Computed values

DFT-PBEsol run on In₇GeN₆As₂ [Pmm2, No. 25], far pair finished: density of states within about 0.4 eV of the Fermi level = 0.121 states/eV per atom
DFT-r2SCAN run on LaRuPd₂Al₄ [R-3m, No. 166], neutral antisite aluminum on the ruthenium sublattice (AlRu), 32-atom cell finished: density of states within about 0.4 eV of the Fermi level = 0.418 states/eV per atom